Computed values

## KLiTa2O6 (R3)
DFT (r2SCAN) results
electron band mass: 0.89 m0

## YGaSe2 (R-3m, no. 166)
BEEF-vdW results
electron band mass: 0.60 m0

## ordered BeGe0.5Si0.5AsP (P1, no. 1)
OFR2 results
electron band mass: 0.32 m0

## Na2LiRhH6 (Fm-3m)
DFT (r2SCAN) results
electron band mass: 0.71 m0

## RbO4Br (Pnma, no. 62)
MGGAC results
electron band mass: 0.81 m0

## Al2Ga4Te3S3 (Cm, no. 8)
DFT-LDA results
electron band mass: 0.26 m0

## ordered Hf1.75Ti1.25N4 (Pm, no. 6)
DFT (PBEsol) results
electron band mass: 1.00 m0

## ordered Cd0.4Hg0.6S0.6Se0.4 (Imm2, no. 44)
HISS results
electron band mass: 0.10 m0

## ordered PtS0.5SeTe0.5 (P2_1, no. 4), two-dimensional structure, 2 layers
rVV10 results
electron band mass: 0.60 m0

## ordered In0.5Ga0.5AlO3 (C2/c, no. 15)
DFT (r2SCAN) results
electron band mass: 0.35 m0

## BaCuSbSe3 (P2_1/m, no. 11)
DFT-LDA results
electron band mass: 0.25 m0

## LiTaCoGa (F-43m, no. 216)
DFT (r2SCAN) results
remark: doubtful
electron band mass: 3.12 m0